DFT results

SevenNet-0 (machine-learned potential) predicts that monoclinic Cu8Al3 (space group C2/m) has a G_Hill of 29.51 GPa, an isotropic Young's modulus in the Voigt–Reuss–Hill (VRH) scheme of 82.24 GPa and a VRH Poisson's ratio of 0.393.

EAM (force field) predicts that monoclinic Ta3W2Mo (space group P2/m) has a G_Hill of 99.29 GPa, an isotropic Young's modulus in the Voigt–Reuss–Hill (VRH) scheme of 261.6 GPa, a VRH Poisson's ratio of 0.317, a longitudinal sound speed in the polycrystalline material of 4.732 km s⁻¹, a S-wave velocity of the polycrystalline material of 2.448 km s⁻¹ and a θD from the mean sound velocity of 318.5 K.

PET-OMAD-S (machine-learned potential) gives tetragonal LaPt2Zn2 (space group I4/mmm) a G_Hill of 13.56 GPa, an isotropic Young's modulus in the Voigt–Reuss–Hill (VRH) scheme of 39.06 GPa, an elastic stiffness constant C11 of 116.6 GPa, an elastic stiffness constant C12 of 100.8 GPa, an elastic stiffness constant C13 of 104.8 GPa and an elastic stiffness constant C33 of 148.8 GPa.

PET-OMAD-S (machine-learned potential) predicts that monoclinic InAlTe3 (space group P21/c) has a G_Hill of 8.84 GPa, an isotropic Young's modulus in the Voigt–Reuss–Hill (VRH) scheme of 23.40 GPa, a VRH Poisson's ratio of 0.324, a longitudinal sound speed in the polycrystalline material of 2.539 km s⁻¹, a S-wave velocity of the polycrystalline material of 1.296 km s⁻¹ and a θD from the mean sound velocity of 134.6 K.

PET-OMat-S (machine-learned potential) gives orthorhombic Hf2Nb2CN2 (space group Imm2) a G_Hill of 128.3 GPa, an isotropic Young's modulus in the Voigt–Reuss–Hill (VRH) scheme of 324.1 GPa, a VRH Poisson's ratio of 0.263, a longitudinal sound speed in the polycrystalline material of 6.130 km s⁻¹, a S-wave velocity of the polycrystalline material of 3.475 km s⁻¹ and a θD from the mean sound velocity of 489.1 K.

DFT (PBEsol) predicts that rhombohedral ordered K2.5Li0.5Sb (space group R-3m) has a G_Hill of 5.44 GPa, an isotropic Young's modulus in the Voigt–Reuss–Hill (VRH) scheme of 14.43 GPa, an elastic stiffness constant C11 of 28.38 GPa, an elastic stiffness constant C12 of 12.20 GPa and an elastic stiffness constant C13 of 2.87 GPa.

MACE-MPA-0 (machine-learned potential) predicts that TiIr4Al5 (space group P4/mmm) has a G_Hill of 93.45 GPa, an isotropic Young's modulus in the Voigt–Reuss–Hill (VRH) scheme of 244.2 GPa, an elastic stiffness constant C11 of 344.5 GPa, an elastic stiffness constant C12 of 150.9 GPa, an elastic stiffness constant C13 of 174.1 GPa and an elastic stiffness constant C33 of 234.8 GPa.

EAM (force field) predicts that monoclinic Ni8CuAu2 (space group C2/m) has a G_Hill of 53.47 GPa, an isotropic Young's modulus in the Voigt–Reuss–Hill (VRH) scheme of 142.9 GPa, a maximum zone-centre vibrational frequency of the computational cell of 272.8 cm⁻¹, a mixing enthalpy with respect to C2/m Ni8Cu3 and C2/m Ni8Au3 of -17.52 meV per atom, a VRH Poisson's ratio of 0.337 and a longitudinal sound speed in the polycrystalline material of 4.318 km s⁻¹.